Calculated properties

Q: What does LAK on r2SCAN geometries give for an O atom (bonded to 3 In; 2.87 Å from the defect) at an O vacancy (charge 0; the missing O was bonded to 1 In and 2 Zn; nearest metals Zn at 1.7 Å, Zn at 1.7 Å, In at 2.5 Å, Ga at 3.6 Å and Zn at 3.6 Å) in non-crystalline InGaZnO₄ formed by cooling at 270 kelvin per picosecond (remark: such values missed their lab check; a learned potential made the glass)?
A: The quadrupole coupling C_Q of ¹⁷O is 4.96 MHz.